[LAK on r2SCAN geometries] non-crystalline InGaZnO₄ formed by cooling at 270 kelvin per picosecond, O atom (bonded to 1 Ga and 2 Zn at 1.87 to 1.93 Å), defect-free, quenched sample 8 (remark: such values missed their lab check; a learned potential made the glass): ¹⁷O NMR quadrupolar coupling parameter C_Q = 4.03 MHz
[r2SCAN+rVV10] hydrogenated amorphous silicon carbonitride (a-SiCN:H, 21 at.% H, Si₄₆N₃₂C₂₆H₂₈ cell), one N2 molecule, at one cell's bottleneck, in a ring of 11 Si, 5 C and 6 N atoms, centred 1.77 Å from the nearest atom of the undisturbed glass, closest contact N to H 2.08 Å (remark: not checked against measurements; the glass is a bond-switching model; for the intact gas, which may also react with the glass; counted from a lower form of the glass; the top is approximate, as no saddle converged): diffusion barrier (highest point on the lowest-barrier path through the glass, relative to the lowest-energy site) = 0.88 eV
[r²SCAN] amorphous indium-zinc oxide (2:1 In:Zn), metal with the most spin at interstitial H (charge 0; with a neutral H atom or a hole on O) (remark: a learned potential made the glass; the isotropic part lacks core polarization; such forms are almost never the stable ones; most sites ionize in HSE06): isotropic ⁶⁷Zn hyperfine coupling (mean over 4 sites where that is Zn) = -51.0 MHz, isotropic ⁶⁷Zn hyperfine coupling (lowest of 4 sites where that is Zn) = -76.0 MHz, isotropic ⁶⁷Zn hyperfine coupling (highest of 4 sites where that is Zn) = -29.0 MHz, scatter (1σ) of the isotropic ⁶⁷Zn hyperfine coupling (over 4 sites where that is Zn) = 23 MHz
[CCSD(T)//PBE0-D3(BJ)] gas-phase reaction SnH3(SH) → SnH3 + SH (remark: not checked against measurements): enthalpy of bond dissociation at 298 K = 302.6 kJ mol⁻¹
[r2SCAN+rVV10] Mg adatom on a free-standing 1T-HfS₂ monolayer containing a single top-layer S vacancy, where it lands from above: Bader charge of Mg = 0.99 e, r_min(Mg–S) = 2.53 Å, r_min(Mg–Hf) = 3.06 Å
[r2SCAN+rVV10] LaNiO₃(001)/Pca2_1-HfO₂(001)/LaNiO₃(001) heterostructure in short circuit with LaO electrode termination at both interfaces, 8 cation planes thick, cubic perovskite LaNiO3 strained to fit the film, abrupt single-domain model, polarization counted from cubic fluorite, at the interface that the polarization points away from (remark: not checked against measurements; the electrode is strained by up to 6.6%; an electrode reconstructed): number of contacts from film Hf to electrode La, normalized by interface area = 30.6 per nm², shortest contact distance between film Hf and electrode La atoms = 3.62 Å, average length of interfacial contacts between Hf atoms of the film and La atoms of the electrode = 3.87 Å
[TASK on r2SCAN geometries] Y-substituted ZnO (P63mc, Zn-site dopant fraction 6.25%, dopant concentration 2.6×10²¹ cm⁻³), periodic array of neutral dopants, at the undoped r2SCAN lattice, no spin-orbit coupling (remark: not checked against measurements): height of the Fermi level above the conduction band bottom = 1.684 eV
[detailed balance with unit sticking on r2SCAN+rVV10//rev-vdW-DF2] SiBr₂Cl₂ adsorbed on the Si-terminated (10-11) surface of hexagonal MoSi₂ (remark: the same calculation in rev-vdW-DF2 missed its lab check on binding energies): log10 of the desorption rate constant in s⁻¹ at 200 °C = 12.1, log10 of the desorption rate constant in s⁻¹ at 300 °C = 12.9, log10 of the desorption rate constant in s⁻¹ at 400 °C = 13.4
[harmonic transition-state theory on rev-vdW-DF2] reaction Ru(acac)* → Ru* + acac* on Ru(0001), acac: acetylacetonate (remark: this method missed its lab check on barriers): log10(kf/s⁻¹) at 200 °C = 6.5, log10(kf/s⁻¹) at 300 °C = 7.4, log10(kf/s⁻¹) at 400 °C = 8.1, log10 of the site-normalized backward rate constant in s⁻¹ at unit coverages, 300 °C = 7.1
[PBE0-D3(BJ)/SMD//B3LYP-D4 with no outer waters and a literature proton hydration energy] the aqueous equilibrium [OsO4] + H2O ⇌ [OsO4(OH)]⁻ + H⁺ (remark: the same calculation in ωB97M-V/SMD missed its lab check; the method's mean absolute error on like measurements is 4.1 log units): pK_a at 25 °C = 18.9
[optB88-vdW//rev-vdW-DF2] CH₃CH(CH)OH* dissociation to CH₃C(CH)OH* + H* at the (111) surface of rhodium (remark: the same calculation in rev-vdW-DF2 missed its lab check): transition-state energy relative to the adsorbed reactant = 0.54 eV
[r2SCAN+rVV10 with HSE06 band edges] α-Sb₂Te₃, P_{Te}, on the 6c site with 3 Sb neighbours at a mean 3.00 Å (remark: this method missed its lab check): upper limit of the stable charge-state range = 0.00 e, lowest thermodynamically stable charge state = -1 e
[r²SCAN] Ir (No. 225), ruthenium on the iridium sublattice at the γus configuration for (111) slip by 1/6[11-2] (remark: not checked against measurements): ΔE_seg (site adjacent to the fault plane, nearest position, negative = segregation favored) = 0.060 eV, E_seg at the most stable site near the fault, negative for binding = -0.039 eV, change in fault energy per 1% of sites, estimated for a dilute random solid solution = 1.0 mJ/m²
[ωB97M-V/C-PCM//B3LYP-D4] aqueous cleavage of the Ge-Ge bond of GeH2(GeH3)-GeH3 (a cluster model of germanium) by HF with acetic acid, 3 further explicit waters, etchant at 1 mol/L, its parts already together, direct path with no adduct (remark: this method missed its lab check): Gibbs energy change ΔG for forming the prereaction complex from the separated reactants at 25 °C = 40.0 kJ mol⁻¹, free energy of activation (ΔG‡) measured from the separate reactants for Ge-Ge bond rupture accompanied by Ge-F bond formation and 2 hydrogen transfers at 25 °C = 171.3 kJ mol⁻¹, free energy of the product complex with respect to the isolated reactants at 25 °C = 47.8 kJ mol⁻¹
[r2SCAN+rVV10] bare W(110), N atom (bonded to 2 H and C, and to W of the surface) of intact adsorbed aniline, coverage 0.88 per nm²: distance from N to its nearest bonded H neighbour = 1.01 Å, length of the longest nitrogen–hydrogen bond = 1.02 Å, N–C bond length = 1.45 Å, N–W bond length to the surface = 2.28 Å, height relative to the topmost heavy atom of the surface before adsorption = 2.3 Å
[LAK ΔSCF on r2SCAN geometries] amorphous multicomponent oxide with In, Ga and Zn cations in a mole ratio of 5:1:3, O atom (neighbours In at 2.13 Å (which has 5 O), Zn at 2.14 Å (5 O), In at 2.19 Å (6 O), In at 2.41 Å (6 O); 3.87 Å from the defect) at interstitial H (charge -1; as H on metal; nearest metals In at 2.0 Å, In at 2.1 Å, In at 2.3 Å, Zn at 2.8 Å and Ga at 3.4 Å) (remark: not checked against measurements; a learned potential made the glass; usually not the lowest form at this charge; without the cell's charged background, about 0.2 eV higher per unit of positive charge): O 1s chemical shift in binding energy, referenced to the average of all O sites in the defect-free film = -0.62 eV